HgTlInPbBr4 [Cm] / r2SCAN meta-GGA / mean bond length at the Tl site for 8-fold coordination 3.404 Å / mean bond length at the In site for 8-fold coordination 3.356 Å